Computed values

compound  system  theory  remark  thermochemical threshold energy at 0 K [eV]
the gas-phase ion-pair formation e⁻ + TeHPh → TePh⁺ + H⁻ + e⁻  -  B2GP-PLYP-D3(BJ)//ωB97X-D3(BJ)  not checked against measurements  9.93
gas-phase dissociative electron attachment e⁻ + Ru(EtCp)Me → RuMe⁻ + EtCp  -  B2GP-PLYP-D3(BJ)//ωB97X-D3(BJ)  not checked against measurements  3.66
gas-phase dissociative ionization e⁻ + As(SiMe3)Cl2 → As(SiMe3)Cl + Cl⁺ + 2 e⁻  -  r2SCAN-D4//ωB97X-D3(BJ)  not checked against measurements  16.27
reaction C6F12O(g) + e⁻ → CF3CFC(O)CF(CF3)2⁺(g, rearranged) + F⁻(g) + e⁻  parent molecule: perfluoro(2-methyl-3-pentanone)  PBE0-D3(BJ)//ωB97X-D3(BJ)  not checked against measurements  10.56
the gas-phase ion-pair formation e⁻ + Ga(EtCp) → Ga⁺ + EtCp⁻ + e⁻  -  r2SCAN-D4//ωB97X-D3(BJ)  not checked against measurements  8.06
gas-phase dissociative electron attachment e⁻ + PH2(NEt2) → PH(NEt2)⁻ + H  -  ωB97M-V//ωB97X-D3(BJ)  not checked against measurements  2.36
gas-phase dissociative ionization e⁻ + SiMe2(OH)2 → SiMe(OH)2 + CH3⁺ + 2 e⁻  -  ωB97M-V//ωB97X-D3(BJ)  not checked against measurements  13.86
gas-phase dissociative ionization e⁻ + SiMe3(CH2Ph) → SiMe3⁺ + CH2Ph + 2 e⁻  -  ωB97M-V//ωB97X-D3(BJ)  not checked against measurements  9.59